Calculated properties

The V_{O} defect in aragonite-type CO3Sr (8d: 0.09, 0.03, 0.82) was studied in r²SCAN with HSE06 band edges, where its ZPL energy for electron capture by the +1 charge state equals 3.97 eV, its reorganization energy for electron capture by the q = +1 defect equals 1.80 eV, its average phonon energy ⟨ħω⟩ for electron trapping at a defect of charge +1 equals 104 meV, its classical NMP barrier (e⁻ capture, initial charge state +1) equals 0.65 eV, its PL peak position for radiative electron capture by the +1 charge state equals 2.17 eV and its emission linewidth at room temperature for electron capture by the +1 charge state equals 1.04 eV.
A vanadium atom occupying a ruthenium lattice site in ruthenium aluminum silicide Ru3Al2Si3 (P-1, triclinic) (on the 2i (0.04, 0.29, 0.42) site) was studied in r²SCAN with HSE06 band edges (remark: further charges may be stable), where its zero-phonon line energy E_ZPL for capture of a hole by the defect with charge -3 equals 0.32 eV, its reorganization energy for hole capture by the q = -3 defect equals 0.11 eV, its emission peak energy for radiative hole capture in charge state -3 equals 0.21 eV and its spectral width of the emission at room temperature (h⁺ capture, initial q = -3) equals 0.18 eV.
S vacancy in CaAl4S7 (Pmn21) (site 4b at 0.12 0.31 0.31) was studied in r²SCAN with HSE06 band edges (remark: further charges may be stable), where its ZPL energy for electron capture by the +2 charge state equals 2.51 eV and its reorganization energy for electron capture by the q = +2 defect equals 1.86 eV.
Interstitial Se in MgZnSe2 (Cm) was studied in r²SCAN+rVV10 with HSE06 band edges, where its zero-phonon line energy E_ZPL for capture of a hole by the defect with charge -2 equals 2.65 eV, its reorganization energy for hole capture by the q = -2 defect equals 1.02 eV, its emission peak energy for radiative hole capture in charge state -2 equals 1.63 eV and its spectral width of the emission at room temperature (h⁺ capture, initial q = -2) equals 0.55 eV.
The Gd_{Zr} defect in hafnium zirconium oxide HfZrO4 (P-1, triclinic) was studied in r²SCAN with HSE06 band edges, where its ZPL energy for electron capture by the 0 charge state equals 4.61 eV, its reorganization energy for electron capture by the q = 0 defect equals 1.05 eV, its average phonon energy ⟨ħω⟩ for electron trapping at a defect of charge 0 equals 49 meV, its lower bound on the Huang–Rhys factor S for electron capture in charge state 0 equals 21.4, its classical NMP barrier (e⁻ capture, initial charge state 0) equals 3.00 eV and its PL peak position for radiative electron capture by the 0 charge state equals 3.55 eV.
Within r²SCAN with HSE06 band edges, Na on Mg's site in Na4MgTeO6 (C2) (remark: further charges may be stable) is found to have a ZPL energy for electron capture by the 0 charge state of 2.80 eV, a reorganization energy for electron capture by the q = 0 defect of 1.33 eV, an average phonon energy ⟨ħω⟩ for electron trapping at a defect of charge 0 of 58 meV, a lower bound on the Huang–Rhys factor S for electron capture in charge state 0 of 23.2, a classical NMP barrier (e⁻ capture, initial charge state 0) of 0.40 eV and a PL peak position for radiative electron capture by the 0 charge state of 1.47 eV.
The V_{O} defect in gallium aluminum oxide GaAl3O6 (R-3, rhombohedral) (crystallographic site 18f, atomic coordinates (0.0, 0.31, 0.13)) was studied in r²SCAN with HSE06 band edges (remark: further charges may be stable), where its zero-phonon line energy E_ZPL for capture of a hole by the defect with charge +1 equals 3.60 eV, its reorganization energy for hole capture by the q = +1 defect equals 1.54 eV, its mean phonon energy ħω for hole capture at q = +1 equals 66 meV, its HR factor S, lower limit (h⁺ capture, charge state +1) equals 23.4, its classical barrier height Eb for nonradiative h⁺ capture at q = +1 equals 0.69 eV and its emission peak energy for radiative hole capture in charge state +1 equals 2.06 eV.
Within r²SCAN+rVV10 with HSE06 band edges, the V_{S} defect in platinum sulfide PtS2 (R-3m, rhombohedral) is found to have a zero-phonon line energy E_ZPL for capture of a hole by the defect with charge -1 of 1.34 eV, a reorganization energy for hole capture by the q = -1 defect of 0.20 eV, a mean phonon energy ħω for hole capture at q = -1 of 28 meV, a HR factor S, lower limit (h⁺ capture, charge state -1) of 7.2, a classical barrier height Eb for nonradiative h⁺ capture at q = -1 of 1.61 eV and an emission peak energy for radiative hole capture in charge state -1 of 1.14 eV.